According to r2SCAN+rVV10, LiTmZrSe4 [P4122, No. 91] has an E_form of -1.8 eV per atom.